Fe-Ir-Ni compound Fe2Ir5Ni2 [C2/m, no. 12], (001) face, d_slab = 11.1 Å by DFT-PBEsol (remark: not the ground state) -> density of states within about 0.2 eV of the Fermi level 1.226 states/eV per atom, spin polarisation near the Fermi level -0.32 %, largest spin moment on one atom 2.871 μB
Ca2CuFeO3Se(100) surface [P4/nmm, no. 129], d_slab = 5.7 Å by DFT-PBEsol -> density of states within about 0.2 eV of the Fermi level 0.321 states/eV per atom, largest spin moment on one atom 3.348 μB
Mo-Ni-Au compound MoNiAu2 [P4mm, no. 99], (110) face, d_slab = 5.8 Å by r2SCAN+rVV10 -> density of states within about 0.2 eV of the Fermi level 0.940 states/eV per atom
Hf-Zr-Pd-In compound HfZrPd4In2 [P-6m2, no. 187], (11-20) face, d_slab = 8.9 Å by DFT-HSE06 -> density of states within about 0.2 eV of the Fermi level 0.534 states/eV per atom
ScS [P63/mmc], (10-10) surface, 12.3 Å film by DFT (LDA) -> density of states within about 0.2 eV of the Fermi level 0.674 states/eV per atom
Ba-Zn-In-Ga compound BaZnInGa2 [Imm2, no. 44], (100) face, d_slab = 11.3 Å by DFT (LDA) (remark: doubtful) -> density of states within about 0.2 eV of the Fermi level 0.466 states/eV per atom
Au-Sn compound Au2Sn [I4/mmm, no. 139], (101) face, d_slab = 17.0 Å by SOGGA -> density of states within about 0.2 eV of the Fermi level 0.320 states/eV per atom
Sc5GeTe4 [I4/m], (110) surface, 12.9 Å film by HSE12s+SOC -> density of states within about 0.2 eV of the Fermi level 0.519 states/eV per atom
TaFeGe [Pnma], (010) surface, 5.7 Å film by DFT-PBEsol -> density of states within about 0.2 eV of the Fermi level 0.708 states/eV per atom
scandium platinum silicide ScPt2Si [Cmcm, no. 63], (110) face, d_slab = 6.9 Å by DFT-r2SCAN -> density of states within about 0.2 eV of the Fermi level 0.533 states/eV per atom
strontium calcium indium germanide SrCa2In2Ge [Cmcm, no. 63], (010) face, d_slab = 17.5 Å by HISS -> density of states within about 0.2 eV of the Fermi level 0.293 states/eV per atom
yttrium platinum silicide Y2Pt6Si [R-3m, no. 166] by AM05 -> density of states within about 0.2 eV of the Fermi level 0.332 states/eV per atom